DFT results

With PBE, we obtain for Sn2SiGeO8 (Immm) (+3% biaxial strain in the (001) plane) a cell length a of 6.250 Å, a cell length b of 6.626 Å, a c-axis length of 6.523 Å, a D_calc of 5.731 g cm⁻³, an average nearest-neighbor distance ⟨dNN⟩ of 1.923 Å and a shortest center-to-vertex distance in the Ge coordination polyhedron of 1.910 Å.
With PET-OMat-S (machine-learned potential), we obtain for Ag4AuNiSn2 (#115) (remark: without LO-TO splitting) a highest phonon wavenumber at q = 0 (without LO–TO splitting) of 145 cm-1.
With r2SCAN, we obtain for a 2D sheet of HgCl2 (mercuric chloride) an electron affinity χ of 5.09 eV.
Calculations on ordered In0.25Ga0.5Al0.25P (#8) (+2% biaxial strain parallel to (010)) with PBE yield a calculated E_gap of 1.08 eV.